Simulation summary

SnInS2Br (space group #11)
functional: MS0
remark: doubtful: it includes the strain energy of another functional's geometry
formation energy: -0.59 eV per atom

Ba3TaTi2O9 (space group P-3m1)
functional: SevenNet-0 (machine-learned potential)
formation energy: -3.10 eV per atom

In4Al2P3SbAs2 (space group #146)
functional: r²SCAN
formation energy: -0.38 eV per atom

potassium silver telluride KAg3Te2 (space group #12)
functional: PET-MAD-S 1.6+D3(BJ) (machine-learned potential)
formation energy: -0.45 eV per atom

CsKRb2Ca4As4 (space group I4mm)
functional: r²SCAN+rVV10
formation energy: -1.04 eV per atom

vanadium tin selenide VSn2Se6 (space group #148)
functional: PET-OMat-S (machine-learned potential)
remark: not the ground state; doubtful: it includes the strain energy of another functional's geometry
formation energy: -0.40 eV per atom

Hf2Zr5TiC4N4 (space group #12)
functional: r²SCAN
formation energy: -1.52 eV per atom

titanium cobalt nickel silicide TiCoNi2Si2 (space group #11)
functional: HSE06
remark: doubtful: it includes the strain energy of another functional's geometry
formation energy: -0.56 eV per atom

intermetallic Zr4Co4AlGa (space group #12)
functional: BEEF-vdW
remark: doubtful: it includes the strain energy of another functional's geometry
formation energy: -0.45 eV per atom

vanadium niobium oxide VNbO4 (space group #35)
functional: GAM
remark: doubtful: it includes the strain energy of another functional's geometry
formation energy: -2.04 eV per atom

lithium thorium bromide Li2ThBr6 (space group #162)
functional: r²SCAN+rVV10+SOC
formation energy: -2.06 eV per atom

CsHgBrI2 (space group #11)
functional: GAM
formation energy: -0.98 eV per atom

calcium ruthenium boride CaRuB (space group #129)
functional: LDA
remark: doubtful: it includes the strain energy of another functional's geometry
formation energy: -0.30 eV per atom

AgGeSeS2 (space group #12)
functional: PET-OMat-S (machine-learned potential)
remark: doubtful: it includes the strain energy of another functional's geometry
formation energy: -0.14 eV per atom

intermetallic Ca2Bi3 (space group #12)
functional: SCAN+rVV10
remark: doubtful: it includes the strain energy of another functional's geometry
formation energy: -0.70 eV per atom

barium lanthanum magnesium silicide Ba3LaMg10Si6 (space group #107)
functional: MACE-MPA-0 (machine-learned potential)
formation energy: -0.28 eV per atom